Calculations on the (111) surface of Mg3Sc (Pm-3m) (5.2 Å film) with revPBE yield a WF of 3.67 eV.

With DFT-LDA, we obtain for the (11-20) surface plane of gamma-molybdenum monocarbide (8.7 Å thick film) a WF of 4.59 eV. When MoC (phase not stated) is measured, the work function is 3.8 eV.